Relaxed structures from a DFT study of Co(CO)3(NO) adsorbed on Al/Co-terminated CoAl(110) precovered with 4.4 CO per nm²

They can include metastable forms and reference structures, such as a clean host or a free molecule. Learned potentials proposed many of the starting structures, and made any amorphous part.

A slab (Al32C7Co33NO8), relaxed in rev-vdW-DF2 with the first 32 atoms held:
81
Lattice="9.8332 0 0 -3.2777 9.2708 0 0 0 25" pbc="T T F"
Al 0 0 6
Co 2.458 0 6
Al 4.917 0 6
Co 7.375 0 6
Co -0.819 2.318 6
Al 1.639 2.318 6
Co 4.097 2.318 6
Al 6.555 2.318 6
Al -1.639 4.635 6
Co 0.819 4.635 6
Al 3.278 4.635 6
Co 5.736 4.635 6
Co -2.458 6.953 6
Al 0 6.953 6
Co 2.458 6.953 6
Al 4.917 6.953 6
Co 0.819 1.159 8.007
Al 3.278 1.159 8.007
Co 5.736 1.159 8.007
Al 8.194 1.159 8.007
Al 0 3.477 8.007
Co 2.458 3.477 8.007
Al 4.917 3.477 8.007
Co 7.375 3.477 8.007
Co -0.819 5.794 8.007
Al 1.639 5.794 8.007
Co 4.097 5.794 8.007
Al 6.555 5.794 8.007
Al -1.639 8.112 8.007
Co 0.819 8.112 8.007
Al 3.278 8.112 8.007
Co 5.736 8.112 8.007
Al 4.912 0.002 9.999
Co 7.361 0.015 9.982
Al 1.66 2.329 10.031
Co 4.109 2.322 10.047
Al 6.542 2.328 10.025
Co 9.008 2.294 9.998
Co 0.816 4.644 10.009
Al 3.274 4.627 10.034
Co 5.721 4.638 10.047
Al 8.194 4.629 10.007
Co -2.433 6.936 9.993
Al 0.003 6.942 9.998
Co 2.462 6.954 10.012
Al 4.938 6.964 9.977
Al -3.273 9.256 9.992
Co -0.814 9.27 10.028
Co 5.754 8.116 11.897
Co 5.741 1.11 12.044
Al -0.029 3.286 11.978
Co 2.515 3.496 12.004
Co 7.337 3.459 12.019
Co -0.786 5.754 11.972
Co 4.178 5.846 12.006
Al -1.632 8.072 12.037
Co 0.81 8.095 12.033
Al 3.311 8.118 11.995
Co 0.845 1.088 12.065
Al 8.186 1.122 12.05
Al 3.285 1.174 12.075
Al 6.607 5.821 12.071
Al 1.715 5.86 12.079
Al 4.884 3.462 12.301
N 0.074 4.63 13.217
O 1.552 4.73 13.502
C 6.691 3.852 13.718
C 4.114 6.084 13.726
C 5.879 0.94 13.778
C 0.843 1.228 13.796
C 0.69 7.87 13.756
Co -1.615 4.79 14.117
O 5.574 3.655 14.222
C 7.578 6.263 14.846
O 5.983 0.801 14.924
O 4.081 6.248 14.874
O 0.621 7.735 14.906
O 0.844 1.325 14.951
O 7.202 7.187 15.428
C -1.233 3.963 15.64
O -1.014 3.469 16.651

A slab (Al32C7Co33NO8), relaxed in rev-vdW-DF2 with the first 32 atoms held:
81
Lattice="9.8332 0 0 -3.2777 9.2708 0 0 0 25" pbc="T T F"
Al 0 0 6
Co 2.458 0 6
Al 4.917 0 6
Co 7.375 0 6
Co -0.819 2.318 6
Al 1.639 2.318 6
Co 4.097 2.318 6
Al 6.555 2.318 6
Al -1.639 4.635 6
Co 0.819 4.635 6
Al 3.278 4.635 6
Co 5.736 4.635 6
Co -2.458 6.953 6
Al 0 6.953 6
Co 2.458 6.953 6
Al 4.917 6.953 6
Co 0.819 1.159 8.007
Al 3.278 1.159 8.007
Co 5.736 1.159 8.007
Al 8.194 1.159 8.007
Al 0 3.477 8.007
Co 2.458 3.477 8.007
Al 4.917 3.477 8.007
Co 7.375 3.477 8.007
Co -0.819 5.794 8.007
Al 1.639 5.794 8.007
Co 4.097 5.794 8.007
Al 6.555 5.794 8.007
Al -1.639 8.112 8.007
Co 0.819 8.112 8.007
Al 3.278 8.112 8.007
Co 5.736 8.112 8.007
Al 4.921 0.006 9.989
Al 1.662 2.333 10.012
Co 4.091 2.336 10.015
Al 6.538 2.316 9.994
Co 9.012 2.294 9.984
Co 0.815 4.648 10.011
Al 3.27 4.632 10.023
Co 5.723 4.638 10.049
Al 8.19 4.636 10.006
Al 0.001 6.946 10.021
Co 2.463 6.954 10.025
Al 4.931 6.951 10.002
Co 7.374 6.951 10.031
Al -3.264 9.261 10.001
Co -0.81 9.269 10.028
Co 4.121 9.258 9.987
Co 5.745 1.127 11.891
Co 0.883 1.129 12.034
Al 8.17 1.143 12.023
Al -0.046 3.293 11.952
Co 7.33 3.424 11.995
Co 2.504 3.499 11.993
Co -0.814 5.747 11.995
Co 4.157 5.793 12.021
Al 3.299 8.127 12.019
Al 3.31 1.171 12.051
Al 6.595 5.804 12.122
Al 1.692 5.873 12.094
Al -1.604 8.072 12.055
Co 0.844 8.135 12.065
Co 5.766 8.129 12.053
Al 4.887 3.445 12.227
N 0.062 4.613 13.214
O 1.515 4.725 13.508
C 1.066 1.439 13.739
C 6.671 3.65 13.702
C 4.03 5.799 13.761
C 0.831 8.072 13.8
C 5.574 8.407 13.767
Co 8.203 4.606 14.112
O 5.585 3.339 14.207
O 1.181 1.619 14.879
O 3.989 5.829 14.918
O 5.407 8.628 14.893
C -2.113 6.047 15.01
O 0.825 8.026 14.959
C -1.24 3.671 15.567
O -2.298 6.937 15.718
O -1.038 3.116 16.549

A slab (Al32C7Co33NO8), relaxed in rev-vdW-DF2 with the first 32 atoms held:
81
Lattice="9.8332 0 0 -3.2777 9.2708 0 0 0 25" pbc="T T F"
Al 0 0 6
Co 2.458 0 6
Al 4.917 0 6
Co 7.375 0 6
Co -0.819 2.318 6
Al 1.639 2.318 6
Co 4.097 2.318 6
Al 6.555 2.318 6
Al -1.639 4.635 6
Co 0.819 4.635 6
Al 3.278 4.635 6
Co 5.736 4.635 6
Co -2.458 6.953 6
Al 0 6.953 6
Co 2.458 6.953 6
Al 4.917 6.953 6
Co 0.819 1.159 8.007
Al 3.278 1.159 8.007
Co 5.736 1.159 8.007
Al 8.194 1.159 8.007
Al 0 3.477 8.007
Co 2.458 3.477 8.007
Al 4.917 3.477 8.007
Co 7.375 3.477 8.007
Co -0.819 5.794 8.007
Al 1.639 5.794 8.007
Co 4.097 5.794 8.007
Al 6.555 5.794 8.007
Al -1.639 8.112 8.007
Co 0.819 8.112 8.007
Al 3.278 8.112 8.007
Co 5.736 8.112 8.007
Al -0.001 0.012 10.003
Co 7.359 0.024 10.006
Al 1.649 2.322 10.014
Co 4.094 2.294 10.045
Al 6.549 2.324 10.011
Co 8.99 2.344 10.007
Al -1.64 4.643 9.99
Co 0.832 4.611 10.016
Al 3.278 4.622 10.027
Co 5.729 4.646 10.012
Al 0.005 6.936 9.985
Co 2.474 6.944 10.007
Co -2.45 6.973 10.003
Al 4.926 6.972 9.992
Al 1.633 9.261 10.01
Co -0.817 9.248 10.06
Co 0.761 1.261 11.913
Co -0.807 5.769 11.889
Co 5.715 8.149 11.914
Al 4.902 3.491 12.032
Al 1.676 5.752 12.034
Al 6.568 5.818 12.012
Co 0.871 8 12.008
Al 3.294 8.13 12.021
Al 3.301 1.07 12.147
Co 5.734 1.159 12.063
Al 8.202 1.192 12.079
Al -0.04 3.486 12.13
Co 2.495 3.472 12.112
Co 7.339 3.53 12.051
Co 4.139 5.855 12.051
Al -1.611 8.027 12.171
N 1.802 0.78 13.365
C 0.796 7.803 13.737
C 5.759 1.089 13.81
C 7.257 3.734 13.777
C 4.297 6.161 13.757
O -1.893 8.764 13.817
C 2.93 3.249 13.893
Co 1.15 2.369 14.121
O 3.725 3.392 14.761
C 0.441 3.859 14.762
O 7.164 3.852 14.926
O 4.385 6.364 14.896
O 0.812 7.701 14.891
O 5.789 1.037 14.966
O 0.098 4.805 15.329
C 1.192 1.652 15.742
O 1.194 1.187 16.789

A slab (Al32C7Co33NO8), relaxed in rev-vdW-DF2 with the first 32 atoms held:
81
Lattice="9.8332 0 0 -3.2777 9.2708 0 0 0 25" pbc="T T F"
Al 0 0 6
Co 2.458 0 6
Al 4.917 0 6
Co 7.375 0 6
Co -0.819 2.318 6
Al 1.639 2.318 6
Co 4.097 2.318 6
Al 6.555 2.318 6
Al -1.639 4.635 6
Co 0.819 4.635 6
Al 3.278 4.635 6
Co 5.736 4.635 6
Co -2.458 6.953 6
Al 0 6.953 6
Co 2.458 6.953 6
Al 4.917 6.953 6
Co 0.819 1.159 8.007
Al 3.278 1.159 8.007
Co 5.736 1.159 8.007
Al 8.194 1.159 8.007
Al 0 3.477 8.007
Co 2.458 3.477 8.007
Al 4.917 3.477 8.007
Co 7.375 3.477 8.007
Co -0.819 5.794 8.007
Al 1.639 5.794 8.007
Co 4.097 5.794 8.007
Al 6.555 5.794 8.007
Al -1.639 8.112 8.007
Co 0.819 8.112 8.007
Al 3.278 8.112 8.007
Co 5.736 8.112 8.007
Al 0.009 0.005 9.987
Al 4.928 0.005 9.976
Al 1.624 2.309 9.979
Co 4.079 2.34 10.014
Al 6.541 2.322 9.992
Co 8.995 2.333 9.988
Al 3.266 4.637 10.023
Al 8.188 4.642 10.003
Co -2.458 6.949 10.035
Al 0.008 6.944 10.028
Co 2.457 6.946 10.046
Al 4.923 6.955 10.008
Co -0.797 9.257 9.983
Co 4.123 9.258 9.991
Co 0.825 4.637 10.071
Co 5.714 4.641 10.053
Co 5.745 1.14 11.879
Co 0.809 1.15 11.894
Al 3.264 1.15 11.991
Al 8.179 1.156 12.024
Al -0.047 3.419 12.044
Co 2.402 3.407 12.037
Co 7.338 3.422 12.001
Co 4.104 5.817 12.044
Al 3.3 8.137 12.026
Al -1.615 8.151 12.032
Co 0.846 8.178 12.041
Al 6.553 5.808 12.083
Co -0.83 5.855 12.069
Co 5.783 8.158 12.07
Al 4.839 3.462 12.164
Al 1.693 5.811 12.209
C 6.607 3.565 13.64
N -0.185 5.443 13.642
C 2.333 3.095 13.746
C 4.051 5.865 13.783
C 0.949 8.412 13.762
C 5.926 8.466 13.775
O 5.483 3.278 14.099
O 1.023 5.574 14.061
Co 8.148 4.525 14.169
O 2.311 2.897 14.889
O 4.01 5.907 14.941
O 1.009 8.57 14.91
O 6.003 8.664 14.917
C -1.011 3.282 15.25
C 7.321 5.526 15.401
O -0.66 2.489 16.003
O 6.878 6.087 16.298
